Calculated properties

crystal & symmetry & functional & result \\
\hline
trigonal Ti$_{2}$VGeB$_{4}$ & P3m1 & DFT (r2SCAN) & formation energy -0.88 eV/atom \\
cubic caesium hexafluorocobaltate(IV) & Fm$\bar{3}$m & constrained RPA (on PBEsol's bands without spin) & repulsion U in the frontier d bands by constrained RPA 5.6 eV; Hund's coupling J in the frontier d bands by constrained RPA 0.40 eV; ratio U/W of the frontier d bands by constrained RPA 2.46; ratio of the cost of moving an electron between two ions to its orbitals' spread by hopping 30.28 \\
LiMnGaAs2 & P-4m2 & DFT (r2SCAN) & computed least direct gap 1.14 eV \\
double perovskite Ba$_{2}$GdRuO$_{6}$ & - & DFT (r2SCAN) & shear modulus 74 GPa; Young's modulus 190 GPa \\